formula	theory	boundary energy [J/m²]	excess volume [Å]
Mo Σ13(134) CSL boundary	PET-MAD (a learned potential)	1.74	0.192